| compound | system | method | remark | result |
|---|---|---|---|---|
| a-TiO<sub>2</sub> slab with 4.1 surface OH per nm² | reaction O-[C4H12NSi]* + MoCl5 → O-MoCl4* + [C4H12NSi]Cl* at a full inhibitor layer of bis(dimethylamino)dimethylsilane (bound by SiMe2(NMe2)2 + H* → SiC4H12N* + C2H7N; 2.0 per nm²), 1.46 nm² surface unit cell, gas-phase pressure of 10 Pa | transition-state theory on optB88-vdW//r2SCAN+rVV10 | not checked against measurements; one patch of a glass that a learned potential made; the adsorbed precursor is ionized, so this holds only at about one per cell; with estimated vibrations | lg(k/s⁻¹) for the reaction starting from the adsorbed state, 400 °C 5.1 |
| the reaction Ta(CH3O)3* → Ta(CH3O)2* + CH3O* on N-terminated ε-TaN(10-11) | - | harmonic transition-state theory on RPBE//rev-vdW-DF2 | - | base-10 logarithm of the forward reaction rate constant in s⁻¹ at 200 °C 8.1; base-10 logarithm of the forward reaction rate constant in s⁻¹ at 300 °C 9.0; base-10 logarithm of the forward reaction rate constant in s⁻¹ at 400 °C 9.6; log10 of the backward rate constant in site⁻¹ s⁻¹ at 300 °C and unit coverages 4.4 |